We ran r2SCAN ΔSCF on an In atom (neighbours O at 2.05, 2.06, 2.11, 2.15 and 2.30 Å; nearest metal In at 3.30 Å; 3.4 Å from the defect) at interstitial H (charge +1; as a hydroxyl; nearest metals Ga at 2.4 Å, In at 2.6 Å, In at 2.8 Å, In at 2.9 Å and Zn at 3.2 Å) in amorphous 10:1:1 indium-gallium-zinc oxide (remark: not checked against measurements; a learned potential made the glass; includes a lasting rearrangement of the glass; without the cell's charged background, about 0.2 eV higher per unit of positive charge) and found that its core-electron binding energy shift ΔCEBE of In 3d from the In mean in the defect-free film is -0.12 eV. We ran HSE06-D3(BJ)//r2SCAN+rVV10 with a ωB97M-V cluster correction on the etch step (*Ge)GeF3 + F(g) → *Ge• + GeF4(g) (F• breaking the last Ge-Ge back bond; once the site has reacted with 2 F2) on Ge(110):F with one F per top Ge (A = 1.36 nm² per surface cell) (remark: r2SCAN+rVV10 missed its lab check on barriers; no saddle was found; other bonds change too; semilocal DFT tends to lower or remove radicals' barriers) and found that its overall activation barrier including product desorption (maximum energy increase from any state to a subsequent one) is 0.42 eV. We ran r2SCAN meta-GGA on MgZnO2, Pmc2₁ phase, with 6.25% of Mg replaced by Si (1.3 × 10^21 cm^-3) (neutral dopants arranged periodically in an ordered alloy, fixed undoped r2SCAN cell, without spin-orbit interaction) (remark: not checked against measurements) and found that its Fermi level relative to the conduction band minimum of the undoped host at the same electron concentration with a jellium background is 1.576 eV. We ran r2SCAN+rVV10 on the band of the rock of CH3 bonded to Si (the highest in wavenumber of 3 such; 3 modes per cell) at the reacting site after the step O-H* + SiMe3(NMe2) → O-SiMe3* + HNMe2 on amorphous InGaZnO4 slab bearing 6.9 OH per square nanometer of surface (A_cell = 1.2 nm²) (remark: such values missed their lab check in r2SCAN+rVV10; one small patch, and a learned potential made the glass; the product may have lower forms) and found that its intensity-weighted band centre (harmonic) is 848 1/cm and its harmonic freq. (deuterated, H → D) is 729 1/cm. We ran optB88-vdW//rev-vdW-DF2 on Al(CH3)2Cl adsorbed on Al-terminated RuAl(100) with 3.1 Cp groups per nm² adsorbed beforehand (lateral cell area: 1.61 nm²) (remark: the same calculation in rev-vdW-DF2 missed its lab check on clean surfaces) and found that its adsorbate binding energy (negative = attractive) is -0.99 eV. When an O atom (bonded to 4 In at 2.14 to 2.32 Å) in amorphous-phase In2O3 (pristine, quenched model 5) is calculated with HSE06 on r2SCAN geometries (remark: such values missed their lab check; a learned potential made the glass), the ¹⁷O quadrupole coupling C_Q (eQV_zz/h) is -2.65 MHz. When a Bi atom occupying a Sb lattice site in ordered AlSb0.125As0.875 (F-43m) (atomically ordered alloy, each species in equilibrium with its pure elemental phase) is calculated with r2SCAN with HSE06 band edges (remark: not checked against measurements), the formation energy (EF = Eg/2) is 0.77 eV and the energetically most favorable charge state, Fermi level halfway between VBM and CBM is 0.00 e. We ran HSE06 ΔSCF on r2SCAN+rVV10 geometries on a surface O atom (bonded to Si, and to Al of the adsorbate; 0.3 Å below the adsorbate-free surface's top heavy atom) beside the adsorbed product of the step O-AlEt2* + O3 → O-AlEt(CH2CH2-OOOH)* (earlier: AlEt3 monomer binds at O-H and loses Et as C2H6) on α-cristobalite SiO2(101) with 4.9 single silanols per nm² (coverage 0.61 per nm²) (remark: its lab check passed, but had no case like this; the product may have lower forms) and found that its binding energy Eb of the oxygen 1s level with respect to the vacuum level of the surface without adsorbates (calibrated to one measured line) is 536.68 eV and its O 1s CLS relative to the substrate component is -1.28 eV. We ran LAK on r2SCAN geometries on an O atom (bonded to 1 In and 3 Zn; 3.29 Å from the defect) at an O vacancy with one H 2.0 Å away (charge -1; as H on metal; the missing O was bonded to 1 In and 3 Zn; the metals nearest to the vacant site are In at 1.6 Å, Zn at 1.9 Å, Zn at 2.1 Å, Zn at 2.6 Å and Zn at 3.3 Å) in amorphous In-Zn mixed oxide with a molar In-to-Zn ratio of 1:1 (remark: such values missed their lab check; a learned potential made the glass; it may ionize in a larger cell; metals trap two of the electrons, and in HSE06 such forms are almost never as stable as charge +1) and found that its ¹⁷O quadrupole coupling C_Q (eQV_zz/h) is 2.85 MHz. When interstitial F in RuO2 (P42/mnm) (ground-state site, F source gas: F2) is calculated with r2SCAN+rVV10 on rescaled r2SCAN geometries (remark: not checked against measurements; run without spin, though r2SCAN would give the crystal moments), the energy of solution ΔE_sol (ZPE not included) is 1.55 eV and the heat of solution with the ZPE correction calculated in r2SCAN is 1.59 eV. We ran DD-r2SCAN + one-dimensional multiphonon theory with HSE06 coupling on an In atom occupying an Al lattice site in alpha-Al2O3 (M_tot = 1 μ_B at q = +1, M_tot = 0 μ_B at q = 0) (remark: from an extrapolated curve; other routes probably dominate; such values missed their lab check badly, and real capture can be far faster) and found that its direct non-radiative multiphonon capture cross-section for holes at 300 K, defect initially in charge state 0 is 4.7e-17 cm². When the reaction Si-H + HCl → Si-Cl + H2 of one molecule with one Si-H bond in amorphous Si52N56H16 (a model of Si-rich SiN:H at 13 at.% H concentration) (min. found across such bonds) is calculated with PBE0-D3(BJ) on r2SCAN+rVV10 geometries (remark: the same calculation in r2SCAN+rVV10 missed its lab check on reaction energies; the glass is a bond-switching model), the net reaction energy (zero at infinitely separated molecule and glass, byproduct evolved as free gas, exothermic negative) is -1.24 eV. When a Cl atom occupying an O lattice site neighboring a Nb atom occupying a Zr lattice site in monoclinic ZrO2 (P21/c) (charge +1, spin 1/2, on the O site with 3 Zr at a mean 2.09 Å, about C1 symmetry, nucleus: Zr with 7 O at 2.05 to 2.26 Å, 3.48 Å from the atom with the most spin) is calculated with r2SCAN on HSE06 geometries (remark: not checked against measurements), the ⁹¹Zr quadrupole coupling constant CQ is -21.9 MHz. When N at the Σ3 (110) twist grain boundary in bcc W (most stable interstitial site, one solute atom per 0.85 nm²) is calculated with r2SCAN meta-GGA (remark: this method missed its lab check), the solute segregation energy, referenced to an interstitial site in bulk W (negative values favour segregation) is -1.71 eV. When diffusion of zirconium in bulk ruthenium is calculated with r2SCAN meta-GGA (remark: this method missed its lab check), the energy penalty for substitutional occupancy by Zr relative to its most stable state there is 0.00 eV and the energy of the Zr_Ru–v_Ru pair above the most favourable Zr configuration there is 2.40 eV. When a ferroelectric o-phase (Pca21) HfO2 (001) layer between two grounded Mo (110) contacts (8 cation planes thick, bcc Mo strained to fit the film, abrupt single-domain model, polarization counted from cubic fluorite, with 1/2 H added for each outermost cation at its top interface, polarized toward the top interface) is calculated with r2SCAN+rVV10 (remark: not checked against measurements), the zero-field surface-normal polarization of the local structure at mid-thickness (cubic fluorite taken as P = 0) is 56.9 μC/cm2, the electric displacement field at the center of the film is 57.7 μC/cm2, the out-of-plane strain at the film centre with respect to bulk constrained to the same in-plane lattice is -0.2 % and the mean out-of-plane polar shift between the cation and anion sublattices in the bulk is 0.29 Å. We ran LC-ωPBE-D3(BJ)/SMD//B3LYP-D4 on the aqueous cleavage of the Si-Ge bond of Si(GeH3)(OH)F-GeH3 (a cluster model of SiGe) by F⁻ (3 further explicit waters, etchant at 1 mol/L, associative path) (remark: this method missed its lab check; ωB97M-V's barriers for Ge and SiGe are far above those from measured etch rates) and found that its Gibbs free energy barrier at 25 °C (largest rise from the reactants or any preceding minimum) is 54.3 kJ/mol and its decadic logarithm of the Eyring–Polanyi rate per bond in s⁻¹ at 25 °C with etchant at 1 mol dm⁻³ is 3.3. We ran HSE06 hybrid DFT on the N_O substitutional defect near the Al2O3/GaN(0001) interface (a-Al2O3/GaN(000-1) N-face, interface 2, 1.8 Å into the a-Al2O3, site bonded to 3 Al) (remark: one site in one model; includes a wider rearrangement of the stack; this method missed its lab check) and found that its effective correlation energy U (negative for negative-U behavior), charge state +1 is -0.04 eV. When a Rh adatom on Mo(211) is calculated with transition-state theory on PBEsol with r2SCAN+rVV10's prefactor (remark: the same calculation in r2SCAN+rVV10 missed its lab check on barriers; the prefactor is assumed, and may be tenfold off), the surface exchange rate per path for the adatom at 25 °C is 2.7e-13 s⁻¹, the surface exchange rate per path for the adatom at 100 °C is 2.7e-08 s⁻¹, the surface exchange rate per path for the adatom at 250 °C is 0.013 s⁻¹ and the surface exchange rate per path for the adatom at 400 °C is 19 s⁻¹. We ran binary-encounter-Bethe (BEB) theory on G0W0 levels//ωB97X-D3(BJ) on gaseous HfCl2(NH2)2 (name: diamidodichlorohafnium) (remark: not checked against measurements) and found that its electron-impact TICS at 12 eV is 0.447 Å², its electron-impact TICS at 15 eV is 2.82 Å², its electron-impact TICS at 20 eV is 6.86 Å², its electron-impact TICS at 30 eV is 12.1 Å², its electron-impact TICS at 50 eV is 16.1 Å² and its electron-impact TICS at 70 eV is 16.9 Å². We ran RPBE on r2SCAN+rVV10 geometries on a polar Pca2_1 HfO2(001) slab between the Ti faces of two TiN(111) electrodes shorted together (8 cation planes thick, rock-salt TiN strained to fit the film, abrupt single-domain model, polarization counted from cubic fluorite, with 1/2 O removed and 1/2 N added for each outermost cation at its top interface) (remark: not checked against measurements; a band edge is near the Fermi level in r2SCAN+rVV10, so carriers may spill into the film; electrons in the film probably pin an interface's barrier) and found that its ferroelectric modulation of the two-interface mean electron barrier (P↑ minus P↓) is -0.72 eV. We ran HSE06 ΔSCF on r2SCAN geometries on an In atom (with a share of the trapped electrons; neighbours O at 2.17, 2.23, 2.31 and 2.34 Å; nearest metal Ga at 2.76 Å; 1.94 Å from the defect) at an O vacancy holding one H (charge -1; as H on metal; the missing O was bonded to 1 In and 2 Ga; nearest metals Ga at 1.7 Å, Ga at 1.9 Å, In at 1.9 Å, In at 3.2 Å and In at 3.3 Å) in amorphous In-Ga mixed oxide with a molar In-to-Ga ratio of 2:1 (remark: not checked against measurements; a learned potential made the glass; it may ionize in a larger cell; metals trap two of the electrons, and in HSE06 such forms are almost never as stable as charge +1; without the cell's charged background, about 0.2 eV higher per unit of positive charge) and found that its core-electron binding energy shift ΔCEBE of In 3d from the In mean in the defect-free film is -0.24 eV. We ran TASK on r2SCAN geometries on cubic BN (F-43m) with S at 3.12% of the N positions and a dopant density of 2.7 × 10²¹ /cm³ (neutral dopants in a periodic supercell, undoped r2SCAN lattice parameters, without SOC) (remark: not checked against measurements) and found that its shift of the lowest split CBM level upon doping is -0.340 eV, its spectral weight of the lowest CBM-derived level is 33 %, its ΔE of the second-lowest split CBM level (doped minus undoped) is -0.269 eV and its CB-edge spectral weight in the 2nd-lowest split level is 66 %. When an ordered monolayer of the aminosilane C15H35NOSi (O-H* + R-SiMe2(NMe2) → O-SiMe2R* + HNMe2, R = 11-hydroxyundecyl) on 4H-SiC(0001), with one OH on each top Si atom (2.44 molecules per nm², 1 per cell) is calculated with rev-vdW-DF2 (remark: not checked against measurements; on the hexagonally stacked one of this polytype's two terraces), the per-molecule reaction energy ΔEr (from the uncoated surface and gaseous reactant, ΔEr < 0 favorable) is -0.92 eV and the area-normalized reaction energy with respect to the uncoated substrate and the vapor (negative values favorable) is -2.3 eV/nm².